Calculated properties

As measured, SiO2 (phase not stated) has a mean surface energy of 0.307 J/m² (silica).
Q: What does PBE give for the (110) surface of stishovite (SiO2) (film thickness 15.0 Å)?
A: The surface energy is 1.1 J/m2.

Task: estimate the PBE result for the (110) surface of B2 CoFe (film thickness 4.0 Å) (remark: doubtful: it includes the strain energy of another functional's geometry).
Answer: surface energy 2.6 J/m2

Task: estimate the rSCAN result for the (11-20) surface of rhombohedral FeNiAs4 (R-3m, no. 166) (film thickness 8.2 Å) (remark: doubtful: it includes the strain energy of another functional's geometry).
Answer: surface energy 0.6 J/m2

Task: estimate the PW91 result for the (10-10) surface of trigonal ZnAl2 (P-3m1, no. 164) (film thickness 7.3 Å) (remark: doubtful: it includes the strain energy of another functional's geometry).
Answer: surface energy 0.8 J/m2

Q: What does PBE give for the (001) surface of monoclinic CoPtGeSi (P21, no. 4) (film thickness 11.0 Å) (remark: doubtful: it includes the strain energy of another functional's geometry)?
A: The surface energy is 1.0 J/m2.

Task: estimate the PET-MAD-S 1.6 (machine-learned potential) result for the (11-20) surface of hcp Y (P63/mmc) (10.8 Å film).
Answer: surface energy 1.1 J/m2

Task: estimate the PBEsol+U result for the (100) surface of orthorhombic TiSiO4 (Cmmm, no. 65) (film thickness 9.5 Å) (remark: doubtful: it includes the strain energy of another functional's geometry).
Answer: surface energy 1.0 J/m2

Task: estimate the r2SCAN result for the (001) surface of MgC2 (I4/mmm) (14.1 Å film).
Answer: surface energy 1.1 J/m2

Task: estimate the PBE result for the (11-20) surface of rhombohedral CdMnSe2 (R3m, no. 160) (film thickness 8.6 Å).
Answer: surface energy 0.3 J/m2

Task: estimate the LDA result for the (010) surface of In2GaAsSb2 (Imm2) (13.3 Å film) (remark: doubtful: it includes the strain energy of another functional's geometry).
Answer: surface energy 0.5 J/m2

Task: estimate the SCAN result for the (100) surface of orthorhombic RbKS3 (Cmc21, no. 36) (film thickness 11.0 Å) (remark: doubtful: it includes the strain energy of another functional's geometry).
Answer: surface energy 0.3 J/m2

Q: What does PW91 give for the (110) surface of GeSiO4 (C2221) (10.0 Å film) (remark: doubtful: it includes the strain energy of another functional's geometry)?
A: The surface energy is 1.0 J/m2.

Q: What does PBEsol give for the (001) surface of orthorhombic Co2P (Pnma, no. 62) (film thickness 9.8 Å)?
A: The surface energy is 2.3 J/m2.

Q: What does r2SCAN give for the (001) surface of cotunnite-type BaI2 (film thickness 21.1 Å) (remark: doubtful: it includes the strain energy of another functional's geometry)?
A: The surface energy is 0.2 J/m2.

Task: estimate the MACE-MPA-0 (machine-learned potential) result for the (110) surface of orthorhombic PdPt2Ni (Pmmm, no. 47) (film thickness 6.7 Å).
Answer: surface energy 1.5 J/m2

Q: What does PBEsol give for the (11-20) surface of NaBiSSe (R3m) (4.1 Å film)?
A: The surface energy is 0.3 J/m2.

Q: What does PBE+D4 give for the (11-20) surface of trigonal MgCdTe2 (P3m1, no. 156) (film thickness 9.2 Å) (remark: doubtful: it includes the strain energy of another functional's geometry)?
A: The surface energy is 0.4 J/m2.

Q: What does PET-OMat-S (machine-learned potential) give for the (111) surface of AuGa2 (Fm-3m) (10.7 Å film)?
A: The surface energy is 0.5 J/m2.

Task: estimate the PBE result for the (10-10) surface of hexagonal HgS (P63mc, no. 186) (film thickness 10.8 Å) (remark: doubtful: it includes the strain energy of another functional's geometry).
Answer: surface energy 0.2 J/m2

Task: estimate the PBE result for the (101) surface of MnSn2 (I4/mcm) (10.3 Å film) (remark: doubtful: it includes the strain energy of another functional's geometry).
Answer: surface energy 0.6 J/m2

Q: What does PBE+U give for the (010) surface of monoclinic Ti2N2O (Cc, no. 9) (film thickness 10.3 Å) (remark: doubtful: it includes the strain energy of another functional's geometry)?
A: The surface energy is 1.3 J/m2.

Measurements on Ni (Fm-3m) find a mean surface energy of 2.28 J/m² (solid-vapor surface).
Task: estimate the SevenNet-0 (machine-learned potential) result for the (0001) surface of hcp Ni (P63/mmc) (16.3 Å film).
Answer: surface energy 1.7 J/m2

Q: What does PBE give for the (100) surface of Nb2W2Mo (C2/m) (13.2 Å film)?
A: The surface energy is 3.3 J/m2.

Task: estimate the CHGNet 0.3.0 (machine-learned potential) result for the (010) surface of orthorhombic Ta2AsP (Imm2, no. 44) (film thickness 6.8 Å).
Answer: surface energy 1.4 J/m2